| compound | space group | method | remark | total magnetic moment per atom [μB per atom] |
|---|---|---|---|---|
| Ti15Sn4MoO40 | P1 | r2SCANh | - | 0.0 |
| BiNb11Te16 | Pm | r2SCAN | - | 0.0 |
| K2CuCrF6 | Fm-3m | HSE06 | the magnetic order is undecided | 0.0 |
| SrLaPt6P2 | P4/nmm | r2SCAN | - | 0.0 |
| ZnBeSiO4 | R3c | r2SCAN | - | 0.0 |
| Ba3Lu4O9 | R32 | HSE06 | - | 0.0 |
| Ba2LaC10O3 | Pmmn | r2SCAN | - | 0.0 |
| Ta2W4Mo3 | P4/nmm | PBEsol | - | 0.0 |
| In12Ga4BiP15 | I-43m | r2SCAN | - | 0.0 |
| Cs2LiY3Se6 | P321 | r2SCAN+rVV10 | - | 0.0 |
| Sr2NiNbO6 | I4/m | r2SCAN+U | the magnetic order is undecided | 0.1 |
| AcCuO3 | Pm-3m | r2SCAN+U | - | 0.0 |